| Crystal | Space group | Functional | Maximum magnitude of the atomic-sphere moment μ(Cu) [μB] |
|---|---|---|---|
| C6H4CuN4O2 | P212121 | HSE06 | 0.73 |